DFT results

At the optB88-vdW level, RuRh [P-3m1] shows an average DOS within approximately ±0.4 eV of the Fermi level of 1.194 states/eV per atom.
According to r2SCAN+rVV10, the (10-10) face of Sc4Pd2AgIn [R-3m] (4.1 Å slab) (remark: doubtful: it includes the strain energy of another functional's geometry) has a specific surface energy of 1.5 J/m².
At the PBEsol level, Pt substituting for Ni in Na2TiNi2S4 [P-1] (1 in 6) shows a cell parameter a of 3.471 Å, a lattice constant b of 6.881 Å, a lattice parameter c of 6.944 Å, a mean dopant-site bond length (CN = 6) of 2.487 Å and a ΔV_atom/V_atom of 2.220 %.
At the r2SCAN level, the (11-20) face of YHfP2 [R-3m] (5.7 Å slab) shows an electron work function of 3.8 eV.
At the r2SCAN level, the (010) face of ScAgSnS3 [Cmcm] (6.8 Å slab) shows an electron affinity χ of 3.5 eV.
According to MS0, the (11-20) face of Zr2C [R-3m] (5.0 Å slab) has an electron work function of 3.1 eV.
According to mBEEF, Mg2Ag2In [P4/mbm] (remark: doubtful: it includes the strain energy of another functional's geometry) has a ΔH_f of -0.3 eV per atom.
At the HSE06 level, the (10-10) face of Ba2MgSn6 [P-3m1] (6.0 Å slab) (remark: doubtful: it includes the strain energy of another functional's geometry) shows a specific surface energy of 0.4 J/m².